Simulation summary

FeNi9Ge2 (space group P4/mmm) by DFT-r2SCAN → plasma frequency 2.49 eV, rms Fermi velocity 2.45 ×10⁵ m/s, resistivity times mean free path 26.1 ×10⁻¹⁶ Ω m², lowest plasma frequency 2.07 eV, highest plasma frequency 2.68 eV, resistivity times mean free path along best axis 23.1 ×10⁻¹⁶ Ω m²
rhombohedral Y$_4$PdAg$_2$Ga (space group R$\bar{3}$m, no. 166) by DFT-r2SCAN → plasma frequency 4.16 eV, rms Fermi velocity 4.97 ×10⁵ m/s, resistivity times mean free path 14.7 ×10⁻¹⁶ Ω m², lowest plasma frequency 4.03 eV, highest plasma frequency 4.22 eV, resistivity times mean free path along best axis 14.3 ×10⁻¹⁶ Ω m²